Compound & Space group & System & Method & Remark & Result \\
\hline
α-cristobalite SiO2(101) at a hydroxyl coverage of 4.9 nm⁻² (one OH per silanol Si) & - & reaction O-AlMe(OiPr)* + N2H4 → O-Al(OiPr)(NHNH2)* + CH4 (co-reactant's ligand exchange; following O-H* + AlMe2(OiPr) → O-AlMe(OiPr)* + CH4; the grafted Al is bonded to one O and one OH of the surface), lateral cell size 1.63 nm² & r²SCAN+rVV10 & not checked against measurements; includes a rearrangement of the surface & reactant adsorption energy (negative if bound) -1.01 eV \\
Ge(OH)F2-GeH3 + H2O2 reaction in water (Ge–Ge bond oxidation, Ge cluster model) & - & 3 additional explicit water molecules, 1 M etchant, stepwise oxidation & ωB97M-V/SMD//B3LYP-D4 & this method missed its lab check & G(reactant complex) − G(separated reactants) at 25 °C 28.3 kJ/mol; Gibbs free energy of TS1 relative to the separated reactants (Ge-O formation, Ge-Ge cleavage, 2 H transfers) at 25 °C 69.2 kJ/mol; Gibbs energy of the first intermediate relative to the separated reactants (with the bond broken and nothing in its place, 25 °C) 35.3 kJ/mol; ΔG(separated reactants → intermediate 2) at 25 °C (bond cleavage with no replacement) 24.7 kJ/mol; Gibbs energy of the third transition state relative to the separated reactants (Ge-O forms, O-O breaks and 3 H transfers, 25 °C) 111.1 kJ/mol; G_rel of the product complex (25 °C, reference: infinitely separated reactants) -343.4 kJ/mol \\
pristine RuAl (110) facet & - & surface Ru atom (bonded to 6 Al and 4 Ru, and to 2 C of the adsorbate; 0.2 Å above the adsorbate-free surface's top heavy atom; one of 2 alike) beside intact adsorbed RuCp2, θ = 1.00 nm⁻² & PBEsol ΔSCF on r²SCAN+rVV10 geometries & its lab check passed, but had no case like this; partly dissociated, with a bond stretched by over 18%; at best metastable, as a reacted form is lower & Ru 3d5/2 CLS relative to the substrate component 0.27 eV \\
first transition state in the aqueous cleavage of the Mo-O bond of MoO2(OH)-OMoO2OH (a cluster model of MoO3) by oxalic acid & - & 3 further explicit waters, etchant at 1 mol/L, a path on which the metal first binds the new group; at this point: Mo-O forms & B3LYP-D4/C-PCM & - & distance between the central Mo and the leaving O 1.902 Å; abs(ν_imag) 78 cm^-1; length of the forming Mo–O bond 3.179 Å; angle between the forming bond and the leaving-group bond 74 deg \\
a 6-atom Mn cluster on bare InP(110) & - & unreacted with the surface & HSE06+D3(BJ)//r²SCAN+rVV10 & the same calculation in r2SCAN+rVV10 missed its lab check; a larger cell may hold a lower, longer shape; rests on an intact structure that is metastable against reacting with the surface; the program warned about an electronic state; the flat form isn't level & total energy difference, heaped or upright configuration minus flat-lying configuration 0.34 eV \\
second transition state in the aqueous cleavage of the Sn-O bond of Sn(OH)3-OSn(OH)2CH3 (a cluster model of a tin-oxo resist) by HF2⁻ & - & 3 further explicit waters, etchant at 1 mol/L, a path on which the metal first binds the new group; at this point: Sn-F forms & B3LYP-D4/C-PCM & - & distance between the central Sn and the leaving O 2.114 Å; abs(ν_imag) 87 cm^-1; length of the forming Sn–F bond 2.939 Å; angle between the forming bond and the leaving-group bond 74 deg \\
amorphous In-Zn oxide (In:Zn = 1:2) & - & O atom (bonded to 1 In and 3 Zn at 1.91 to 2.35 Å), defect-free, quenched sample 4 & DFT-r2SCAN & such values missed their lab check; a learned potential made the glass & ¹⁷O NMR quadrupolar coupling parameter C_Q 4.87 MHz; electric-field-gradient (EFG) asymmetry η 0.45 \\
Ge(111) with one H on each top Ge atom & - & etch step (*Ge)Ge(OH)3 + H(g) → *Ge• + GeH(OH)3(g) (H• breaking the last Ge-Ge back bond), A = 1.25 nm² per surface cell & HSE06-D3(BJ)//r²SCAN+rVV10 with a CCSD(T) cluster correction & this method missed its lab check on barriers; no saddle was found; semilocal DFT tends to lower or remove radicals' barriers & overall energy barrier, desorption included (largest energy rise from any state to any later state) 0.37 eV \\
monoclinic hafnia & P21/c & F_O-Mg_Hf, charge 0, spin 1/2, on the O site with 3 Hf at a mean 2.08 Å, about C1 symmetry, nucleus: F with 1 Mg at 2.07 Å and 2 Hf at 2.14 to 2.23 Å, part of the defect, 2.72 Å from the atom with the most spin & PBEsol on HSE06 geometries & this charge is never the stable one & site spin magnetisation (Voronoi-cell integration) 0.002 electrons \\
cubic boron nitride & - & C_B-C_B, ground-state structure at each charge state q & DFT-HSE06 & not checked against measurements & Fermi level above EV at which the stable charge state changes between +1 and 0, for a hydrostatic volume change of -1.5% 4.206 eV; Fermi level above EV at which the stable charge state changes between +1 and 0, for a hydrostatic volume change of +1.5% 4.016 eV; thermodynamic transition level +1/0 above the valence band edge for -2% biaxial strain on (001), in the most stable defect orientation 4.065 eV; thermodynamic transition level +1/0 above the valence band edge for +2% biaxial strain on (001), in the most stable defect orientation 3.700 eV; CTL (+1/0) from the valence band edge at -1% strain, [110] uniaxial loading, most favourable orientation 4.054 eV; CTL (+1/0) from the valence band edge at +1% strain, [110] uniaxial loading, most favourable orientation 4.060 eV \\
N on O's site with added F near the interface of amorphous HfO2 on amorphous In2O3 & - & 2.3 Å into the amorphous In2O3 from interface 1 & HISS & one site in one model; includes a wider rearrangement of the stack; an unsure charge correction; its depth differs with its charge; not checked against measurements & E_reaction (passivation, F2 reservoir) at EF = E_midgap of amorphous In2O3, negative for exothermic -3.52 eV; DFT reaction energy of HF passivation with 1/2 H2 by-product, EF at mid-gap in amorphous In2O3 (negative values exothermic) -0.47 eV \\
La2Si2O7 in the amorphous state & - & one He atom, at one cell's bottleneck, in a ring of 4 La and 4 O atoms, centred 1.65 Å from the nearest atom of the undisturbed glass, closest contact He to O 2.08 Å, at the transition state & r²SCAN+rVV10 & a learned potential made the glass; bonds of the glass change & Bader charge on He -0.03 e; largest single-atom displacement of the glass network 0.67 Å; E_strain (glass) 0.32 eV \\
one Cr atom on free-standing monolayer 1H-MoS2 with one S vacancy in the upper face, at 2% biaxial tension & - & - & r²SCAN+rVV10 & not checked against measurements; the top is a crossing of two electronic states; assumes that the spin changes freely & penetration barrier from above, relative to the landing site 3.81 eV; out-of-plane diffusion barrier across the sheet from the bottom side, from the landing site 2.89 eV \\
silicon & - & S_Si-Te_Si, overall spin moment 0 μB when the defect charge is +2, 1 μB when it is +1 & DFT-HSE06 & such values missed their lab check & emission FWHM at 0 K for electron capture in charge state +2 0.06 eV; free-to-bound emission linewidth at 0 K (hole capture in charge state +1) 0.07 eV \\
the transition state of the gas-phase protolysis Co(EtCp)2 + CH3OH → Co(CH3O)(EtCp) + EtCpH & - & doublet path; EtCpH: 1-ethylcyclopentadiene & ωB97X-D3(BJ) & - & breaking Co–C bond length 2.18 Å; MBO of the breaking Co–C bond 0.93; breaking H–O bond length 1.34 Å; MBO of the breaking H–O bond 0.30; length of the forming Co–O bond 1.89 Å; Mayer's bond order for the nascent cobalt-oxygen bond 0.55 \\
Ga-Zn-O in the amorphous phase (Ga:Zn at. ratio 5:1) & - & O atom (neighbours Ga at 1.83 Å (which has 4 O), Ga at 1.90 Å (4 O), Zn at 1.95 Å (4 O)), pristine, quenched model 7 & DFT-r2SCAN & not checked against measurements; a learned potential made the glass & initial-state O 1s binding energy relative to the average for oxygen in the defect-free film -0.13 eV \\